First-principles data

[LAK on r²SCAN geometries] a-InGaZnO (In:Ga:Zn = 1:1:4), Zn atom (bonded to 4 O; 1.89 Å from the defect) at an O vacancy holding one H (charge -1; as H on metal; the missing O was bonded to 4 Zn; nearest metals Zn at 1.9 Å, Zn at 2.1 Å, Zn at 2.1 Å, Zn at 2.8 Å and Zn at 3.0 Å) (remark: such values missed their lab check; a learned potential made the glass; it may ionize in a larger cell; metals trap two of the electrons, and in HSE06 such forms are almost never as stable as charge +1): quadrupole coupling C_Q of ⁶⁷Zn = 36.8 MHz
[DFT-r2SCAN] amorphous In-Zn-O with In:Zn = 1:1, Zn atom (bonded to 4 O; 2.05 Å from the defect) at an O vacancy (charge +2; the missing O was bonded to 2 In and 2 Zn; nearest metals Zn at 2.1 Å, In at 2.3 Å, In at 2.5 Å, Zn at 3.0 Å and Zn at 3.1 Å) (remark: such values missed their lab check; a learned potential made the glass): quadrupole coupling C_Q of ⁶⁷Zn = -17.2 MHz, field-gradient asymmetry η = 0.51
[LAK on r²SCAN geometries] InGaZnO4 quenched into the amorphous state at 270 K ps⁻¹, Zn atom (bonded to 4 O; 1.67 Å from the defect) at an O vacancy (charge 0; the missing O was bonded to 1 In, 1 Ga and 2 Zn; nearest metals Zn at 1.7 Å, Zn at 1.7 Å, Ga at 1.7 Å, In at 2.4 Å and In at 3.4 Å) (remark: such values missed their lab check; a learned potential made the glass; includes a lasting rearrangement of the glass): quadrupole coupling C_Q of ⁶⁷Zn = -21.2 MHz
[LAK on r²SCAN geometries] a-InGaZnO (In:Ga:Zn = 1:1:2), Zn atom (bonded to 4 O at 1.96 to 2.08 Å), defect-free, melt-quenched sample 1 (remark: such values missed their lab check; a learned potential made the glass): quadrupole coupling C_Q of ⁶⁷Zn = -13.5 MHz
[DFT-r2SCAN] amorphous In-Zn-O with In:Zn = 1:5, Zn atom (bonded to 4 O; 3.60 Å from the defect) at an O vacancy holding one H (charge -1; as H on metal; the missing O was bonded to 4 Zn; nearest metals Zn at 1.8 Å, Zn at 1.9 Å, Zn at 2.2 Å, Zn at 2.8 Å and Zn at 3.4 Å) (remark: such values missed their lab check; a learned potential made the glass; it may ionize in a larger cell; metals trap two of the electrons, and in HSE06 such forms are almost never as stable as charge +1): quadrupole coupling C_Q of ⁶⁷Zn = 21.5 MHz, field-gradient asymmetry η = 0.65
[LAK on r²SCAN geometries] a-InGaZnO (In:Ga:Zn = 2:1:2), Zn atom (bonded to 4 O; 3.60 Å from the defect) at interstitial H (charge -1; as H on metal; nearest metals Zn at 1.5 Å, Zn at 1.9 Å, Zn at 2.3 Å, In at 2.7 Å and Zn at 3.3 Å) (remark: such values missed their lab check; a learned potential made the glass; usually not the lowest form at this charge; includes a lasting rearrangement of the glass): quadrupole coupling C_Q of ⁶⁷Zn = -22.8 MHz
[HSE06 on r²SCAN geometries] amorphous Ga-Zn oxide (Ga:Zn = 1:5), Zn atom (bonded to 5 O; 4.00 Å from the defect) at interstitial H (charge -1; as a hydroxyl; nearest metals Ga at 2.4 Å, Zn at 2.5 Å, Zn at 2.5 Å, Zn at 2.6 Å and Zn at 3.0 Å) (remark: such values missed their lab check; a learned potential made the glass; it may ionize in a larger cell; metals trap two of the electrons, and in HSE06 such forms are almost never as stable as charge +1; includes a lasting rearrangement of the glass): quadrupole coupling C_Q of ⁶⁷Zn = 18.3 MHz
[DFT-r2SCAN] amorphous In-Ga-Zn oxide (In:Ga:Zn = 5:1:3), Zn atom (bonded to 4 O; 3.96 Å from the defect) at interstitial H (charge -1; as H on metal; nearest metals Zn at 1.7 Å, Ga at 1.7 Å, Zn at 2.8 Å, Zn at 2.9 Å and Ga at 3.1 Å) (remark: such values missed their lab check; a learned potential made the glass; usually not the lowest form at this charge; includes a lasting rearrangement of the glass; the sign means little, as η is near 1): quadrupole coupling C_Q of ⁶⁷Zn = -16.0 MHz, field-gradient asymmetry η = 0.97
[DFT-r2SCAN] amorphous In-Zn-O with In:Zn = 1:2, Zn atom (bonded to 4 O at 1.94 to 2.07 Å), defect-free, melt-quenched sample 2 (remark: such values missed their lab check; a learned potential made the glass): quadrupole coupling C_Q of ⁶⁷Zn = -19.3 MHz, field-gradient asymmetry η = 0.84
[LAK on r²SCAN geometries] a-InGaZnO (In:Ga:Zn = 1:3:2), Zn atom (bonded to 4 O at 1.87 to 2.10 Å), defect-free, melt-quenched sample 4 (remark: such values missed their lab check; a learned potential made the glass): quadrupole coupling C_Q of ⁶⁷Zn = 24.9 MHz
[DFT-r2SCAN] a-InGaZnO (In:Ga:Zn = 4:1:1), Zn atom (bonded to 5 O; 2.52 Å from the defect) at an O vacancy (charge 0; the missing O was bonded to 2 In, 1 Ga and 1 Zn; nearest metals Ga at 1.3 Å, In at 2.0 Å, In at 2.4 Å, Zn at 2.5 Å and In at 3.5 Å) (remark: such values missed their lab check; a learned potential made the glass): quadrupole coupling C_Q of ⁶⁷Zn = -31.6 MHz, field-gradient asymmetry η = 0.62
[DFT-r2SCAN] amorphous Ga-Zn oxide (Ga:Zn = 1:1), Zn atom (neighbours O at 1.94, 1.98 and 2.01 Å; H at 1.70 Å; nearest metal Ga at 2.81 Å; 1.7 Å from the defect) at an O vacancy holding two H (charge 0; as two H on metals; the missing O was bonded to 2 Ga and 1 Zn; nearest metals Ga at 1.8 Å, Zn at 1.9 Å, Ga at 2.2 Å, Zn at 3.2 Å and Ga at 3.2 Å) (remark: such values missed their lab check; a learned potential made the glass): quadrupole coupling C_Q of ⁶⁷Zn = 16.5 MHz, field-gradient asymmetry η = 0.47
[LAK on r²SCAN geometries] a-InGaZnO (In:Ga:Zn = 3:2:1), Zn atom (bonded to 4 O; 1.68 Å from the defect) at an O vacancy (charge 0; the missing O was bonded to 2 In, 1 Ga and 1 Zn; nearest metals Zn at 1.7 Å, Ga at 1.7 Å, In at 2.6 Å, In at 3.0 Å and In at 3.7 Å) (remark: such values missed their lab check; a learned potential made the glass; the sign means little, as η is near 1): quadrupole coupling C_Q of ⁶⁷Zn = -13.1 MHz
[HSE06 on r²SCAN geometries] a-InGaZnO (In:Ga:Zn = 2:1:1), Zn atom (neighbours O at 1.96, 1.97, 2.01 and 2.05 Å; nearest metal Ga at 2.91 Å; 2.12 Å from the defect) at an O vacancy (charge +2; the missing O was bonded to 2 In and 2 Zn; nearest metals Zn at 1.8 Å, Zn at 2.1 Å, In at 2.3 Å, In at 2.7 Å and Ga at 3.3 Å) (remark: such values missed their lab check; a learned potential made the glass; includes a lasting rearrangement of the glass): quadrupole coupling C_Q of ⁶⁷Zn = 17.8 MHz, field-gradient asymmetry η = 0.45
[LAK on r²SCAN geometries] amorphous In-Zn-O with In:Zn = 1:3, Zn atom (bonded to 4 O; 3.19 Å from the defect) at interstitial H (charge -1; as a hydroxyl; nearest metals Zn at 2.3 Å, Zn at 2.4 Å, In at 2.7 Å, Zn at 2.7 Å and Zn at 2.8 Å) (remark: such values missed their lab check; a learned potential made the glass; it may ionize in a larger cell; metals trap two of the electrons, and in HSE06 such forms are almost never as stable as charge +1): quadrupole coupling C_Q of ⁶⁷Zn = -25.0 MHz
[DFT-r2SCAN] amorphous In-Zn-O with In:Zn = 5:1, Zn atom (bonded to 4 O at 1.93 to 2.10 Å), defect-free, melt-quenched sample 2 (remark: such values missed their lab check; a learned potential made the glass; the sign means little, as η is near 1): quadrupole coupling C_Q of ⁶⁷Zn = 10.1 MHz, field-gradient asymmetry η = 0.96
[HSE06 on r²SCAN geometries] a-InGaZnO (In:Ga:Zn = 4:2:3), Zn atom (bonded to 4 O; 3.84 Å from the defect) at interstitial H (charge -1; as H on metal; nearest metals In at 1.9 Å, In at 1.9 Å, Ga at 2.8 Å, Ga at 2.9 Å and In at 3.2 Å) (remark: such values missed their lab check; a learned potential made the glass; usually not the lowest form at this charge): quadrupole coupling C_Q of ⁶⁷Zn = 22.9 MHz
[DFT-r2SCAN] a-InGaZnO (In:Ga:Zn = 3:1:2), Zn atom (bonded to 3 O and 1 H; to 4 O without the defect; 1.72 Å from the defect) at an O vacancy holding one H (charge +1; as H on metal; the missing O was bonded to 1 In, 1 Ga and 2 Zn; nearest metals Zn at 2.0 Å, Zn at 2.0 Å, In at 2.5 Å, Ga at 2.9 Å and Ga at 3.2 Å) (remark: such values missed their lab check; a learned potential made the glass): quadrupole coupling C_Q of ⁶⁷Zn = -17.2 MHz, field-gradient asymmetry η = 0.86
[LAK on r²SCAN geometries] amorphous Ga-Zn-O with Ga:Zn = 1:2, Zn atom (bonded to 4 O; 2.98 Å from the defect) at an O vacancy holding one H (charge +1; as H on metal; the missing O was bonded to 4 Zn; nearest metals Zn at 1.8 Å, Zn at 2.0 Å, Zn at 2.5 Å, Zn at 3.0 Å and Ga at 3.0 Å) (remark: such values missed their lab check; a learned potential made the glass): quadrupole coupling C_Q of ⁶⁷Zn = 23.0 MHz
[LAK on r²SCAN geometries] a-InGaZnO (In:Ga:Zn = 2:3:1), Zn atom (bonded to 4 O; 3.71 Å from the defect) at interstitial H (charge -1; as H on metal; nearest metals Zn at 1.6 Å, Ga at 2.6 Å, Ga at 2.7 Å, Ga at 3.1 Å and Ga at 3.1 Å) (remark: such values missed their lab check; a learned potential made the glass; usually not the lowest form at this charge): quadrupole coupling C_Q of ⁶⁷Zn = 23.7 MHz
[DFT-r2SCAN] a-InGaZnO (In:Ga:Zn = 1:3:6), Zn atom (bonded to 4 O; 2.59 Å from the defect) at interstitial H (charge -1; as a hydroxyl; nearest metals Ga at 2.3 Å, Zn at 2.4 Å, Zn at 2.5 Å, Zn at 2.6 Å and Zn at 2.6 Å) (remark: such values missed their lab check; a learned potential made the glass; metals trap two of the electrons, and in HSE06 such forms are almost never as stable as charge +1; includes a lasting rearrangement of the glass): quadrupole coupling C_Q of ⁶⁷Zn = 21.0 MHz, field-gradient asymmetry η = 0.56
[LAK on r²SCAN geometries] a-InGaZnO (In:Ga:Zn = 5:1:6), Zn atom (bonded to 5 O; 2.98 Å from the defect) at interstitial H (charge -1; as H on metal; nearest metals In at 1.9 Å, Zn at 1.9 Å, Zn at 3.0 Å, In at 3.1 Å and In at 3.3 Å) (remark: such values missed their lab check; a learned potential made the glass; usually not the lowest form at this charge; the sign means little, as η is near 1): quadrupole coupling C_Q of ⁶⁷Zn = -19.7 MHz